monoclinic GaAl2N3 (Cm), neutral Al vacancy (site 4 of 4), 36-atom supercell by LDA => total spin magnetic moment of the cell 2.999 μB, largest local magnetic moment (spin contribution) 0.624 μB
Al3BN4 (Cmc21), Zn substituting for Al (site 2 of 2), 1 in 18 by r2SCAN+rVV10 => total spin magnetic moment of the cell 1 μB, largest local magnetic moment (spin contribution) 0.125 μB
monoclinic ScYSi2O7 (C2), neutral Si vacancy, 33-atom supercell by r2SCAN+D3(BJ) => total spin magnetic moment of the cell 4 μB, largest local magnetic moment (spin contribution) 1.016 μB
HfO2 (P42/nmc), Sc substituting for Hf, 12.5% Sc by PBEsol (remark: doubtful: the moment doesn't fit the electron count, so bands are partly filled on this k-mesh) => total spin magnetic moment of the cell 0.838 μB, largest local magnetic moment (spin contribution) 0.056 μB
wurtzite-stannite copper cadmium germanium sulfide, Cl replacing S (site 2 of 3), 1 out of 16 by PBE => total spin magnetic moment of the cell 0.926 μB, largest local magnetic moment (spin contribution) 0.180 μB
CdSiMoO6 (P312), neutral Mo interstitial, 27-atom cell by r2SCAN (remark: doubtful) => total spin magnetic moment of the cell 0.469 μB, largest local magnetic moment (spin contribution) 1.921 μB
AlGa5Se3S3, neutral Se-on-Ga antisite (next to 1 Al, 2 S and 1 Se) in a sheet, 36-atom supercell by PBE => total spin magnetic moment of the cell 1 μB, largest local magnetic moment (spin contribution) 0.126 μB
trigonal ordered AgCl0.25I0.75 (P3m1), neutral Ag vacancy (site 1 of 4), 32-atom supercell by LDA (remark: doubtful) => total spin magnetic moment of the cell 0.357 μB, largest local magnetic moment (spin contribution) 0.047 μB
monoclinic GaAl5P6 (Cm), neutral Al vacancy (site 3 of 5), 36-atom supercell by r2SCAN => total spin magnetic moment of the cell 3 μB, largest local magnetic moment (spin contribution) 0.297 μB
MoSeTe (Pmma), Bi substituting for Mo (next to 2 Se and 4 Te), 1 in 8 by PBE+D3(BJ) (remark: doubtful: the moment doesn't fit the electron count, so bands are partly filled on this k-mesh) => total spin magnetic moment of the cell 0.552 μB, largest local magnetic moment (spin contribution) 0.051 μB
tetragonal zinc telluride (I-4m2), Cl replacing Te, 25% Cl doping, +1.2% biaxial strain in the (001) plane by PBEsol+U (remark: doubtful) => total spin magnetic moment of the cell 0.219 μB, largest local magnetic moment (spin contribution) 0.014 μB
GaAl3O6 (R3), Sn substituting for Al (site 2 of 3), 8.33% Sn by PBE => total spin magnetic moment of the cell 0.924 μB, largest local magnetic moment (spin contribution) 0.316 μB
cubic ordered ZnTe0.25Se0.75 (P-43m), In replacing Zn, 1 out of 16 by r2SCAN (remark: doubtful) => total spin magnetic moment of the cell 0.926 μB
tetragonal perovskite lead titanate, In replacing Pb, 16.7% In doping by r2SCAN => total spin magnetic moment of the cell 0.998 μB, largest local magnetic moment (spin contribution) 0.425 μB
LaCrO3 (R-3c), Ti substituting for Cr, 1 in 8 by PBEsol => total spin magnetic moment of the cell 1.998 μB, largest local magnetic moment (spin contribution) 2.574 μB
smithsonite (zinc carbonate), neutral Zn vacancy, 40-atom supercell by LDA (remark: doubtful: the moment doesn't fit the electron count, so bands are partly filled on this k-mesh) => total spin magnetic moment of the cell 1.809 μB, largest local magnetic moment (spin contribution) 0.122 μB
willemite-II Si3N4 (I-43d), neutral N vacancy, 28-atom cell by PBEsol => total spin magnetic moment of the cell 1 μB, largest local magnetic moment (spin contribution) 0.044 μB
MnHfO3 (R3c), In substituting for Mn, 1 in 8 by r2SCAN+rVV10 => total spin magnetic moment of the cell 4 μB, largest local magnetic moment (spin contribution) 4.008 μB
wurtzite cadmium selenide (P63mc), P replacing Se, 1 out of 18 by PBE+D4 (remark: doubtful) => total spin magnetic moment of the cell 0.001 μB, largest local magnetic moment (spin contribution) 0.000 μB
trigonal In2CS (P3m1), Ti replacing In (4-fold site), ε_biaxial = +1%, strain plane (0001) in the ordered-cell basis, doping level 1/18 by r2SCAN (remark: doubtful) => total spin magnetic moment of the cell 0.926 μB
InAl3O6 (R3), neutral In vacancy, 40-atom cell by PBE => total spin magnetic moment of the cell 3 μB, largest local magnetic moment (spin contribution) 0.440 μB
Li3FeF6 (P-31m), O substituting for F, 5.56% O by SCAN => total spin magnetic moment of the cell 14 μB, largest local magnetic moment (spin contribution) 4.244 μB
orthorhombic strontium titanate (Amm2), neutral Ti vacancy, 30-atom supercell by PBEsol+U => total spin magnetic moment of the cell 4 μB, largest local magnetic moment (spin contribution) 0.414 μB
rhombohedral manganese sulfide (R-3m), As replacing S, 1 out of 14 by PBEsol (remark: doubtful) => total spin magnetic moment of the cell 0.005 μB, largest local magnetic moment (spin contribution) 3.937 μB